Simulation summary

Calculations on cubic MgZr (Pm$\bar{3}$m, #221) with r2SCAN yield a shear modulus of 34 GPa and a Young's modulus E of 88 GPa.
Calculations on HfTi3As2 (Pmn21) with r2SCAN yield a volume per atom of 16.6 Å3/atom.